Simulation summary

Crystal	Space group	Theory	Result
LiScNiSn	F-43m	r2SCAN	electron effective mass for density of states calculations 5.3 m_e; conduction band effective density of states Nc at 300 K 3.1e+20 cm⁻³; ΔE to next CB 1.42 eV; hole effective mass 0.41 m_e; hole DOS mass mdh 2.2 m_e; effective valence band density of states (300 K) 8.5e+19 cm⁻³
C20H16F8I4O4	P-1	r2SCAN+rVV10	hole effective mass mh* at 13° to the [011] axis 1.6 m_e; hole effective mass mh* at 24° to the [110] axis 4.9 m_e; hole effective mass mh* at 18° to the [1−11] axis 9.5 m_e
PdSeI2	P-1	r2SCAN+rVV10	shortest Pd–Se bond length 2.43 Å; shortest Se–I bond length 2.59 Å; shortest Pd–I bond length 2.69 Å
Zr3Pt3Sb4	I-43d	r2SCAN	shortest Pt–Sb bond length 2.67 Å; shortest Zr–Pt bond length 2.89 Å
HfRh2Pd	P4/mmm	r2SCAN	average Bader charge of Hf 1.80 e; average Bader charge of Rh -0.61 e; average Bader charge of Pd -0.57 e
DyPtF7	P21/c	r2SCAN	atomic volume 13.9 Å³/atom
ScInF4	C2/c	r2SCAN	electron effective mass for density of states calculations 4.0 m_e; conduction band effective density of states Nc at 300 K 2e+20 cm⁻³; ΔE to next CB 0.15 eV; hole effective mass 1.1 m_e; hole DOS mass mdh 1.4 m_e; effective valence band density of states (300 K) 4.2e+19 cm⁻³
MoOCl4	P-1	r2SCAN+rVV10	electron effective mass for density of states calculations 10 m_e; conduction band effective density of states Nc at 300 K 8.1e+20 cm⁻³; ΔE to next CB 0.01 eV; hole effective mass 6.7 m_e; hole DOS mass mdh 9.4 m_e; effective valence band density of states (300 K) 7.3e+20 cm⁻³
CeCdAsN	P4/nmm	r2SCAN	electron occupation of the 4s subshell per arsenic atom 1.8; centroid of the occupied As 4s PDOS (E_VBM = 0) -10.75 eV; electron occupation of the 4p subshell per arsenic atom 4.2; centroid of the occupied As 4p PDOS (E_VBM = 0) -2.55 eV; electron occupation of the 2p subshell per nitrogen atom 3.7; centroid of the occupied N 2p PDOS (E_VBM = 0) -2.67 eV
CsTlBeBr4	P2_1/m	r2SCAN+rVV10	Vzz at the Be nucleus 0.077 ×10²¹ V/m²; ηQ(Be) 0.09; magnitude of CQ(Be) 0.098 MHz; highest zero-field quadrupole resonance frequency of the Be nuclei 0.049 MHz
Zr4GeSb	P4/mcc	r2SCAN	Zr 4d PDOS at EF (states/eV/Zr atom) 0.48; Ge 4s PDOS at EF (states/eV/Ge atom) 0.006; Ge 4p PDOS at EF (states/eV/Ge atom) 0.081; Sb 5s PDOS at EF (states/eV/Sb atom) 0.007; Sb 5p PDOS at EF (states/eV/Sb atom) 0.069
ScZnGe2	I4/mmm	r2SCAN	absorptive part ε2 of the interband dielectric function averaged from 800 to 2500 nm 44
CuMnGaS4	P4_122	r2SCAN	elastic modulus c11 160 GPa; elastic modulus c12 45.5 GPa; elastic modulus c13 69.4 GPa; elastic modulus c33 136 GPa; elastic modulus c44 57.1 GPa; elastic modulus c66 33.7 GPa
Sc5ZrIn3	P63/mcm	r2SCAN	Vzz at the Zr nucleus -3.89 ×10²¹ V/m²; ηQ(Zr) 0.00; magnitude of CQ(Zr) 16.6 MHz; highest zero-field quadrupole resonance frequency of the Zr nuclei 4.97 MHz; Vzz at the In nucleus 3.71 ×10²¹ V/m²; ηQ(In) 0.50
LaRhTeO6	P-31c	r2SCAN	Vzz at the La nucleus -12.4 ×10²¹ V/m²; ηQ(La) 0.00; magnitude of CQ(La) 61.8 MHz; highest zero-field quadrupole resonance frequency of the La nuclei 13.3 MHz; Vzz at the Rh nucleus -0.99 ×10²¹ V/m²; ηQ(Rh) 0.00
TiNbCP	P-3m1	r2SCAN	Vzz at the Ti nucleus -0.29 ×10²¹ V/m²; ηQ(Ti) 0.00; magnitude of CQ(Ti) 1.73 MHz; highest zero-field quadrupole resonance frequency of the Ti nuclei 0.372 MHz; Vzz at the Nb nucleus -1.01 ×10²¹ V/m²; ηQ(Nb) 0.00